DFT results

According to RPBE//r²SCAN+rVV10, N-covered Ni(100) at a coverage of 12.5 N atoms/nm², starting from the clean surface (in-plane supercell area: 0.96 nm2) (remark: a lower structure may exist; a rebuilt layer, which a real surface needn't reach; its electronic state is in doubt; r2SCAN+rVV10 missed its lab check on level shifts; the slab may be too thin) has a φ of 4.58 eV and a work function change upon surface modification of -0.20 eV.